At the DFT (PBE) level, a BiGe2SbTe5(0 1 0) slab [Cm] (12.3-Å-thick slab) shows a valence band maximum below the vacuum level of 4.69 eV.
At the HSE06@PBE level, a N2SiZn(11-20) slab [R3m] (7.6-Å-thick slab) shows a valence band maximum below the vacuum level of 6.50 eV.
According to HSE06@PBE, an ordered Ge0.5Si0.5O2(1 0 0) slab [Pmn21] (7.0-Å-thick slab) has a valence band maximum below the vacuum level of 8.35 eV.
At the DFT (PBE) level, a 2D sheet of ordered W0.5Mo0.5S2 (with +1% equibiaxial strain applied in the sheet plane) shows a valence band maximum below the vacuum level of 5.83 eV.
According to r²SCAN+D3(BJ), a 2D sheet of MoO5V [P4/n] (2-layer) has a valence band maximum below the vacuum level of 6.44 eV.
According to r²SCAN+D3(BJ), a Mg2S3Sn(10-10) slab [P-3m1] (9.8-Å-thick slab) has a valence band maximum below the vacuum level of 4.30 eV.
At the DFT (PBEsol) level, a BN(1 1 0) slab [F-43m] (6.4-Å-thick slab) shows a valence band maximum below the vacuum level of 6.58 eV.
At the HSE06@PBE level, an ordered Sn0.5Ge0.5Se0.5Te0.5(11-20) slab [R3m] (8.4-Å-thick slab) shows a valence band maximum below the vacuum level of 4.78 eV.
At the DFT (PBEsol) level, an ordered Sc0.5In0.5N(0 1 0) slab [Pmmn] (6.9-Å-thick slab) shows a valence band maximum below the vacuum level of 4.22 eV.
According to vdW-DF-cx, a 2D sheet of SSeW [P-3m1] (5-layer) (remark: doubtful) has a valence band maximum below the vacuum level of 4.60 eV.
At the DFT (PBE) level, a hexagonal Cl3La(0001) slab [P63/m] (8.8-Å-thick slab) shows a valence band maximum below the vacuum level of 7.22 eV.
According to HSE06@PBE, an O4SiZr(1 1 0) slab [F-43m] (11.7-Å-thick slab) has a valence band maximum below the vacuum level of 6.83 eV.